[r²SCAN] cubic V8C7 (#212), Ni_i defect: binding energy of a single interstitial Ni atom = -2.65 eV, lattice volume expansion due to a single nickel interstitial = 7.4 Å³, change in total cell magnetisation on addition of one nickel atom = 0.00 μ_B
[r²SCAN] CaMg8Pd4 (I4/mmm), (310) surface: surface formation energy = 1.00 J m⁻²
[r²SCAN] hexagonal RaPd6Ga4 (#187): heat of formation = -0.64 eV atom⁻¹
[r²SCAN] Mo2GaC MAX phase, face: (0 0 1), rich: C: surface formation energy of the most stable termination of the (001) facet at the upper limit of the carbon chemical potential = 1.78 J m⁻², WF of the (001) termination with the lowest surface energy at the C-rich chemical potential limit = 4.61 eV
[r²SCAN] tetragonal CuHg2InSe4 (#121), neutral Vac_Cu defect, μ_Cu at the Cu-rich limit: formation energy E_f = 0.70 eV
[HSE06] tetragonal Ba15Cu32SnO32 (#119): V/N = 16.6 Å3/atom
[GGA-PBEsol] BaPd3Cu2 (P6/mmm): crystallographic density Dx = 9.18 g/cm3, ΔE vs. competing phases = 17 meV atom⁻¹, total DOS at the Fermi energy = 0.36 per eV per atom
[RPA, on RPBE's structures] cubic ScFePd6(111) surface (#225), sites: 1: oxygen adsorption energy in the random phase approximation = -0.03 eV, CO adsorption energy E_ads calculated within the random-phase approximation (RPA) = -1.48 eV, atomic oxygen adsorption energy minus CO adsorption energy within the random-phase approximation (RPA) = 1.45 eV
[r2SCAN+rVV10] rhombohedral MgSb2Te4 (#166): crystallographic density Dx = 5.90 g/cm3, ΔE vs. competing phases = 18 meV atom⁻¹, E_coh per atom = 2.84 eV atom⁻¹
[DD-r2SCANH with spin-orbit coupling] trigonal BaPb3O4 (#164): DD-r2SCANH minimum direct gap minus fundamental gap = 0.30 eV
[r2SCAN+rVV10] ScIn2Se4 (R-3m): bulk elastic modulus = 35 GPa
[r²SCAN] orthorhombic AgMgGaSe3 (#20): modulus of rigidity (G) = 18 GPa, Young's modulus (Y) = 49 GPa